{"compound": "Sc6Co8Ir8Si7", "space_group": "Fm-3m", "system": "(111) surface", "method": "r2SCAN meta-GGA", "specific surface energy [J m-2]": 2.0}
{"compound": "molybdenum trifluoride(110)", "space_group": "Pm-3m", "method": "r2SCAN+U", "specific surface energy [J m-2]": 1.0}
{"compound": "AlCrO2", "space_group": "R-3m", "system": "(11-20) surface", "method": "r2SCAN meta-GGA", "specific surface energy [J m-2]": 1.6}
{"compound": "vanadyl arsenate(10-1)", "space_group": "P1", "method": "r2SCAN meta-GGA", "remark": "perhaps lowered by a distortion", "specific surface energy [J m-2]": 0.3}